Q: What does PBEsol give for the (001) surface of Ge2Si3 [C2/m] (10.6 Å film, hydrogen-capped)?
A: The nucleus-to-nucleus film thickness excluding hydrogen atoms is 9.815 Å and the d_min (non-H atoms only) is 2.347 Å.

Task: estimate the PBEsol result for the (100) ordered Si₀.₅Ge₀.₅ surface [No. 51] (H-capped slab of thickness 7.9 Å).
Answer: nucleus-to-nucleus film thickness excluding hydrogen atoms 5.889 Å and d_min (non-H atoms only) 2.345 Å

Task: estimate the PBE result for the (112̄0) ordered Sn₀.₂₅Si₀.₂₅Ge₀.₅ surface [No. 156] (H-capped slab of thickness 8.3 Å).
Answer: nucleus-to-nucleus film thickness excluding hydrogen atoms 6.503 Å and d_min (non-H atoms only) 2.431 Å

Q: What does PBEsol give for the (001) Si surface (H-capped slab of thickness 20.4 Å)?
A: The nucleus-to-nucleus film thickness excluding hydrogen atoms is 18.95 Å and the d_min (non-H atoms only) is 2.338 Å.

Task: estimate the PBE result for the (112̄0) Ge₂Sn surface [No. 164] (H-capped slab of thickness 4.3 Å).
Answer: nucleus-to-nucleus film thickness excluding hydrogen atoms 2.151 Å and d_min (non-H atoms only) 2.460 Å

Task: estimate the PBE result for the (100) surface of GeSi3 [P2/m] (6.4 Å film, hydrogen-capped).
Answer: nucleus-to-nucleus film thickness excluding hydrogen atoms 3.941 Å and d_min (non-H atoms only) 2.358 Å

Q: What does PBE give for the (100) surface of SnGe3 [Pmn21] (8.4 Å film, hydrogen-capped)?
A: The nucleus-to-nucleus film thickness excluding hydrogen atoms is 6.359 Å and the d_min (non-H atoms only) is 2.468 Å.

Task: estimate the PBE result for the (110) surface of alpha-Sn [Fd-3m] (4.7 Å film, hydrogen-capped).
Answer: nucleus-to-nucleus film thickness excluding hydrogen atoms 2.238 Å and d_min (non-H atoms only) 2.828 Å

Q: What does r2SCAN give for the (112̄0) ordered Sn₀.₅Ge₀.₂₅Si₀.₂₅ surface [No. 156] (H-capped slab of thickness 4.2 Å)?
A: The nucleus-to-nucleus film thickness excluding hydrogen atoms is 2.297 Å and the d_min (non-H atoms only) is 2.389 Å.

Q: What does PBEsol give for the (110) zinc-blende Sn₀.₅Ge₀.₅ surface (H-capped slab of thickness 4.3 Å)?
A: The nucleus-to-nucleus film thickness excluding hydrogen atoms is 2.108 Å and the d_min (non-H atoms only) is 2.607 Å.

Q: What does PBEsol give for the (112̄0) Si₃Ge₂Sn surface [No. 156] (H-capped slab of thickness 4.0 Å)?
A: The nucleus-to-nucleus film thickness excluding hydrogen atoms is 2.145 Å and the d_min (non-H atoms only) is 2.345 Å.

Q: What does r2SCAN give for the (010) surface of SiSn [Imm2] (11.1 Å film, hydrogen-capped)?
A: The nucleus-to-nucleus film thickness excluding hydrogen atoms is 8.465 Å and the d_min (non-H atoms only) is 2.370 Å.